First-principles data

crystal, symmetry, functional, remark, net magnetic moment [μB per atom], experiment
orthorhombic CrVO4, Cmcm, r2SCAN+U, -, 0.0, -
AuVO3, Cmcm, DFT-r2SCAN, -, 0.0, -
Fe2CrO4, Imma, r2SCAN+U, -, 0.3, Fe2CrO4 (Fd-3m): saturation moment per atom = 0.286 μB
W8Ir2PtC7, P-6m2, DFT-r2SCAN, -, 0.0, -
PbTi3(P2O7)4, R3, r2SCAN+U+rVV10, -, 0.0, -
Ca2La2Mn2O9, P321, DFT-HSE06, the magnetic order is undecided, 0.1, -
SrZn2P2, P-3m1, LAK, -, 0.0, -
Lu2VSi3, P63/mmc, DFT-r2SCAN, -, 0.3, -
CaFe2Ni3, P6/mmm, DFT-PBEsol, -, 1.2, -
Li17Mg18Ni4, I4/mmm, DFT-PBEsol, -, 0.0, -
Cu3MgGaSnO6, C2, DFT-r2SCAN, -, 0.0, -
AcI3, P63/m, DFT-r2SCAN, -, 0.0, -